DFT results

formula  symmetry  case  method  remark  enthalpy relative to the Immm phase [meV per atom]
cesium oxide CsO  Fm-3m  at 1 GPa  DFT-r2SCAN  doubtful: it includes the strain energy of another functional's geometry  645.8